Computed values

Compound, Space group, System, Functional, Remark, Result
zinc(II) selenide, -, "H_i–V_Se, charge -1, atom: Zn with 1 Zn at 2.44 Å and 3 Se at 2.54 to 2.87 Å, 1.9 Å from the defect", r2SCAN, the vacancy's electrons may be shared out unevenly, ground-state partial charge on zinc from Bader analysis 0.46 e; shift in the QTAIM atomic charge of Zn from its value in the defect-free crystal -0.34 e
hydroxylated w-ZnO(0001) with a bridging OH coverage of 5.6 nm⁻², -, "surface Zn atom (bonded to 4 O, and to Cl of the adsorbate; 1.0 Å below the adsorbate-free surface's top heavy atom) beside intact adsorbed BCl3, adsorbed at a surface density of 0.92 × 10¹⁴ per cm²", r²SCAN on r²SCAN+rVV10 geometries, "the slab has an unscreened polarization field; at best metastable, as a reacted form is lower; a bond of the surface opens", initial-state Bader charge of Zn (no core hole) 1.35 e; Bader charge of Zn with the core hole (hole charge included) 1.92 e
zinc-blende ZnS, F-43m, "vacancy of S next to a vacancy of Zn, charge -2, atom: Zn with 3 S at 2.44 to 2.47 Å and 2 Zn at 2.82 Å, 1.8 Å from the defect", r2SCAN, -, ground-state partial charge on zinc from Bader analysis 0.66 e; shift in the QTAIM atomic charge of Zn from its value in the defect-free crystal -0.28 e
gallium(III) phosphide, -, "Zn_Ga–S_P, charge 0, atom: Zn with 3 P at 2.33 Å and 1 S at 2.49 Å, part of the defect", r2SCAN, -, ground-state partial charge on zinc from Bader analysis 0.68 e